First-principles data

r²SCAN+rVV10 predicts that a single Ag adatom at an A step (with a square microfacet) of Hf(0001) (remark: this method missed its lab check on barriers; the slab's magnetism may be an artefact) has an E<sub>a</sub> for hopping on the upper terrace of 0.131 eV, an E<sub>d</sub> for hopping along the lower side of the step edge of 0.311 eV, an energy barrier for an adatom at the upper step edge to hop down to the lower terrace of 0.564 eV, an ES barrier for descent by hopping, E<sub>saddle</sub>(step) − E<sub>saddle</sub>(terrace) of 0.538 eV, an interlayer diffusion barrier by the exchange (push-out) mechanism, from the upper step edge of 1.127 eV and a ΔE<sub>ES</sub> for the exchange mechanism, E<sub>TS</sub>(descent) − E<sub>TS</sub>(terrace) of 1.101 eV.
r²SCAN+rVV10 gives an Ag monomer at a close-packed step on Pt(100) (remark: this method missed its lab check on barriers; the program warned about an electronic state) an E<sub>a</sub> for hopping on the upper terrace of 0.547 eV, an E<sub>d</sub> for hopping along the lower side of the step edge of 0.345 eV, an energy barrier for an adatom at the upper step edge to hop down to the lower terrace of 0.662 eV and an ES barrier for descent by hopping, E<sub>saddle</sub>(step) − E<sub>saddle</sub>(terrace) of 0.149 eV.